Simulation summary

At the r²SCAN level, the S_O–S_O pair in m-HfO2 (charge state +2, at the O site coordinated by 3 Hf at 2.04–2.14 Å) (remark: such values missed their lab check) shows an O 1s binding energy shift relative to defect-free bulk in the initial-state approximation (single atom 2.4 Å from the defect centre) of 0.32 eV, an O 1s binding energy shift relative to defect-free bulk in the initial-state approximation (single atom 2.6 Å from the defect centre) of 0.35 eV, an O 1s binding energy shift relative to defect-free bulk in the initial-state approximation (single atom 3.1 Å from the defect centre) of 0.61 eV, an initial-state O 1s core-level binding-energy shift relative to the perfect crystal (single atom 3.2 Å from the defect center, lower value of the 2 inequivalent sites at that distance) of 0.36 eV, an O 1s BE(defective) − BE(pristine), initial state only, single atom, higher-valued of 2 kinds of site at 3.2 Å from the defect centre of 0.56 eV and an O 1s binding energy shift relative to defect-free bulk in the initial-state approximation (single atom 3.5 Å from the defect centre) of 0.74 eV. According to r²SCAN, N on O's site next to Ti on Hf's site in HfZrO4 (space group Pc) (polar orthorhombic phase, Hf and Zr in alternate (001) planes, charge +3, on the O site with 2 Hf at 2.04 to 2.13 Å and 1 Zr at 2.17 Å) (remark: such values missed their lab check) has an O 1s binding energy shift relative to defect-free bulk in the initial-state approximation (single atom 4.8 Å from the defect centre) of 0.62 eV. At the r²SCAN level, Ga on Zr's site next to Ta on Zr's site in monoclinic ZrO2 (space group P21/c) (charge 0) (remark: such values missed their lab check) shows an O 1s binding energy shift relative to defect-free bulk in the initial-state approximation (single atom 1.0 Å from the defect centre) of 0.22 eV, an O 1s binding energy shift relative to defect-free bulk in the initial-state approximation (single atom 1.6 Å from the defect centre) of -0.18 eV, an initial-state O 1s core-level binding-energy shift relative to the perfect crystal (single atom 2.5 Å from the defect center, lower value of the 2 inequivalent sites at that distance) of -0.07 eV, an O 1s BE(defective) − BE(pristine), initial state only, single atom, higher-valued of 2 kinds of site at 2.5 Å from the defect centre of 0.47 eV, an O 1s binding energy shift relative to defect-free bulk in the initial-state approximation (single atom 2.7 Å from the defect centre) of -0.20 eV and an O 1s binding energy shift relative to defect-free bulk in the initial-state approximation (single atom 2.9 Å from the defect centre) of -0.02 eV.